Calculated properties

A neutral F vacancy in Co2F6Pb in P-31m, #162 (27-atom cell) was studied in BLYP, where its net spin moment of the cell equals 17 μB and its largest spin moment on one atom equals 2.678 μB. Within r2SCAN+rVV10, a Pb-on-Al substitution in a sheet of AlCl3 (1 in 8) is found to have a net spin moment of the cell of 1 μB and a largest spin moment on one atom of 0.216 μB. Within DFT-HSE06, the neutral Li interstitial in Al4GaIn3N8 in P3m1, #156 (48-atom cell) (remark: doubtful) is found to have a net spin moment of the cell of 0.500 μB and a largest spin moment on one atom of 0.031 μB. A Cd-on-Al substitution in AlGa5P2Sb4 in P3m1, #156 (1 in 4) was studied in DFT-HSE06 (remark: doubtful), where its net spin moment of the cell equals 0.000 μB and its largest spin moment on one atom equals 0.000 μB. Within r2SCAN+D3(BJ), a neutral N vacancy in HfLaNO2 in I212121, #24 (30-atom cell) is found to have a net spin moment of the cell of 1 μB and a largest spin moment on one atom of 0.096 μB. A vanadium-on-Hf substitution in HfS6SnTi in P3m1, #156 (1 in 4) was studied in rVV10, where its net spin moment of the cell equals 1 μB and its largest spin moment on one atom equals 1.051 μB. Within DFT (LDA), an In-on-Pb substitution in PbRb2Te2 in Ibam, #72 (1 in 6) (remark: doubtful: the moment doesn't fit the electron count, so bands are partly filled on this k-mesh) is found to have a net spin moment of the cell of 0.788 μB and a largest spin moment on one atom of 0.196 μB. A neutral Mg vacancy in CaMgF4 in C2/c (24-atom cell) was studied in r2SCAN+D3(BJ), where its net spin moment of the cell equals 2 μB and its largest spin moment on one atom equals 0.562 μB.